DFT results

DFT (r2SCAN) predicts that D019 Co3Pt (P6_3/mmc, hexagonal) (transition: Curie) has an energy of the spin-disordered state relative to the magnetically ordered state of 312 meV per spin, a retention of local moment size upon spin disordering of 91 % and a pressure change on spin disordering of 3.5 GPa.